{"compound": "a-In-Zn-O (cation ratio In:Zn = 5:1)", "system": "Zn atom (bonded to 5 O at 2.00 to 2.20 Å), quenched, defect-free, sample ID 4", "method": "HSE06 on r2SCAN geometries", "remark": "such values missed their lab check; a learned potential made the glass", "C_Q(⁶⁷Zn) [MHz]": -18.7}
{"compound": "polar orthorhombic (Pca21) ZrO₂ with Al on 3.12% of the cation sites and H on 1.56% of the anion sites", "system": "σ = 0, Zr₃₁AlO₆₃H SQS (one configuration), homogeneous P reversal through P4_2/nmc", "method": "r2SCAN", "remark": "the same calculation in r2SCAN+rVV10 missed its lab check; real films switch at far lower fields", "homogeneous-switching coercive field from the path's steepest slope, forward [MV/cm]": 9.0, "theoretical intrinsic coercivity from the steepest slope of the polarization-reversal path, backward [MV/cm]": 6.4}
{"compound": "low-density amorphous InGaZnO₄ (5.24 g/cm³)", "system": "Zn atom (bonded to 3 O and 1 H; to 4 O without the defect; 1.82 Å from the defect) at an O vacancy holding two H (charge 0; as two H on metals; the missing O was bonded to 1 In, 1 Ga and 1 Zn; nearest metals Ga at 1.7 Å, Zn at 2.0 Å, In at 2.6 Å, Zn at 3.0 Å and In at 3.6 Å)", "method": "r2SCAN", "remark": "not checked against measurements; a learned potential made the glass; includes a lasting rearrangement of the glass; with the core hole its sign may differ", "ΔE_B(Zn 1s, initial state) with respect to the pristine-film Zn average [eV]": 0.59, "Zn 1s BE shift (initial state only, same atom, defective minus pristine) [eV]": 0.82}
{"compound": "β-Ga2O3", "space_group": "C2/m", "system": "Hf on Ga's site next to Zn on Ga's site, charge 0, on the Ga site with 6 O at 1.94 to 2.07 Å, atom: Zn with 6 O at 1.99 to 2.29 Å, part of the defect", "method": "HSE06 ΔSCF on r2SCAN geometries", "remark": "such values missed their lab check, which had only other elements", "Zn 2p BE shift referenced to the zinc-on-gallium defect with charge -1 [eV]": 0.58}
{"compound": "amorphous Si₂N₂O surface with 1.7 NH₂/nm², 3.4 OH/nm² and 3.4 NH/nm²", "system": "etch step (*NH)(*O)Si(OH)2 + H2O(g) → (*NH)Si(OH)3 + *OH (H2O breaking the Si-O back bond; once the site has reacted with 1 H2O), Si site, reactant r(Si-O) = 1.62, 1.63, 1.66 Å and r(Si-N) = 1.71 Å, rupture of the 1.66 Å bond, A_cell = 1.18 nm²", "method": "RPBE//r2SCAN+rVV10", "remark": "r2SCAN+rVV10 missed its lab check on barriers; its edge-sharing tetrahedra may be unusually reactive; one patch of a glass that a learned potential made; one site of one small amorphous model; the surface is metastable, as it has a lower form", "activation energy E_a with respect to the adsorbed reactant state [eV]": 2.28, "ΔE‡ measured from the separated reactants [eV]": 1.85, "ΔE‡_rev [eV]": 1.37, "effective barrier (largest energy rise from an earlier to a later state along the pathway) [eV]": 2.28}
{"compound": "OH-terminated α-cristobalite SiO₂(101) with 4.9 single Si-OH groups per nm²", "system": "band of the torsion of OH bonded to Si (one mode per cell) at the reacting site after the step Mg-O-H* + Hf(NMe2)4 → Mg-O-Hf(NMe2)3* + HNMe2 (earlier: MgCp2 binds at O-H and loses Cp as CpH, then H2O replaces the grafted group's Cp with OH, releasing CpH), cell covering 1.6 square nanometres", "method": "r2SCAN+rVV10", "remark": "such values missed their lab check in r2SCAN+rVV10; the product may have lower forms", "harmonic vibrational frequency [cm^-1]": 961}
{"compound": "monoclinic zirconium dioxide", "system": "lanthanum-on-zirconium substitution complexed with a scandium-on-zirconium substitution, charge -1, spin 1/2, about C1 symmetry, nucleus: O with 3 Zr at 2.05 to 2.15 Å, 4.91 Å from the atom with the most spin", "method": "PBEsol on HSE06 geometries", "remark": "this charge is never the stable one", "a_iso(¹⁷O) [MHz]": -2.12, "anisotropic ¹⁷O hyperfine coupling constant b (A∥ = a + 2b) [MHz]": -3.97, "¹⁷O nuclear quadrupole coupling e²Qq/h [MHz]": -0.41, "integrated spin magnetization in the atom's Voronoi volume [electrons]": 0.025}
{"compound": "zinc-blende gallium(III) arsenide", "system": "tungsten-on-gallium substitution, overall spin moment 2 μB when the defect charge is +1, 1 μB when it is 0", "method": "DD-r2SCAN", "remark": "the spin is unsure; such barriers missed their lab check, and real ones can be far lower", "height of the crossing point above the initial-state minimum in the configuration coordinate diagram, electron capture at q = +1 [eV]": 0.33, "nonradiative electron capture barrier in the Marcus approximation, charge state +1 before capture [eV]": 0.35}
{"compound": "gaseous Hf(MeCp)", "system": "name: (methylcyclopentadienyl)hafnium", "method": "binary-encounter-Bethe (BEB) theory on G0W0 levels//ωB97X-D3(BJ)", "remark": "not checked against measurements", "Maxwellian EII rate coefficient at kT_e = 2 eV [m³/s]": 4.3e-15, "Maxwellian EII rate coefficient at kT_e = 3 eV [m³/s]": 1.7e-14, "Maxwellian EII rate coefficient at kT_e = 5 eV [m³/s]": 6.2e-14, "Maxwellian EII rate coefficient at kT_e = 10 eV [m³/s]": 2.1e-13}
{"compound": "a-Ga-Zn-O (cation ratio Ga:Zn = 1:2)", "system": "Zn atom (bonded to 4 O; 3.65 Å from the defect) at an O vacancy (charge 0; the missing O was bonded to 2 Ga and 2 Zn; nearest metals Ga at 1.5 Å, Zn at 1.5 Å, Ga at 1.9 Å, Zn at 2.9 Å and Ga at 3.5 Å)", "method": "LAK on r2SCAN geometries", "remark": "such values missed their lab check; a learned potential made the glass", "C_Q(⁶⁷Zn) [MHz]": -24.7}
{"compound": "adsorbate-free Mo(110)", "system": "C atom (in C5H5Co; bonded to H, 2 C and Co; one of 5 alike) of the adsorbed product of the step CoCp2 → Co(C5H5)* + C5H5*, θ = 0.89 nm⁻²", "method": "r2SCAN on r2SCAN+rVV10 geometries", "remark": "the product may have lower forms", "ground-state Bader charge of C [e]": -0.14, "Bader charge on C in the core-hole state, including the charge of the hole [e]": -1.24, "increase in the adsorbate's Bader electron population with the core hole (an overestimate of the charge transfer)": 0.78, "max–min spread in initial-state C 1s chemical shifts among like atoms [eV]": 0.06}
{"compound": "reaction Ru(tmm)(CO)3* + O* → Ru(CO)3* + CH2C(CH2)CH2O* on Ru(10-11)", "system": "tmm: trimethylenemethane", "method": "harmonic transition-state theory on RPBE//rev-vdW-DF2", "remark": "a ligand is bound by another atom than usual; only an estimate, as no saddle converged", "log10 of the reverse rate constant in s⁻¹ at 300 °C, per site at unit coverages": 2.6}